We ran r²SCAN+rVV10//rev-vdW-DF2 on the reaction Ir(CH2CHCHCH2)(Cp)* → Ir(CH2CHCHCH2)* + (Cp)* on Ir(111) precovered with 1.9 (Cp) per nm² (in-plane cell area 1.61 nm²) (remark: the same calculation in rev-vdW-DF2 missed its lab check on clean surfaces' barriers; the layer has a lower arrangement that the search missed; DFT didn't follow the whole path; it binds differently on the clean surface; the clean surface's value is doubtful) and found that its transition-state energy relative to that on the clean surface, both referenced to the gas phase is 0.69 eV.
When the dissociation of adsorbed N2H4 into adsorbed NH2NH and H on C6H6-precovered Mo(110) (1.1 C6H6 per nm²) (in-plane cell area 1.75 nm²) is calculated with RPBE//rev-vdW-DF2 (remark: the clean surface's cell may differ in width), the transition-state energy relative to that on the clean surface, both referenced to the gas phase is 0.16 eV.
We ran r²SCAN+rVV10//rev-vdW-DF2 on the reaction Ru(C6H6)(tmm)* → Ru(tmm)* + C6H6* on Ru(0001) precovered with 7.5 CO per nm² (1.59 nm² cell, tmm: trimethylenemethane) (remark: the same calculation in rev-vdW-DF2 missed its lab check on clean surfaces' barriers; the clean surface's value is doubtful; DFT didn't follow the whole path) and found that its transition-state energy relative to that on the clean surface, both referenced to the gas phase is -0.16 eV.
When H2O2* → OOH* + H* on Rh(111) at a MeCp precoverage of 1.9 nm⁻² (in-plane cell area 1.57 nm²) is calculated with r²SCAN+rVV10//rev-vdW-DF2 (remark: the same calculation in rev-vdW-DF2 missed its lab check on clean surfaces' barriers; the slab's lower magnetic state isn't used; the clean surface's value is doubtful; the clean surface's cell may differ in width), the transition-state energy relative to that on the clean surface, both referenced to the gas phase is 0.03 eV.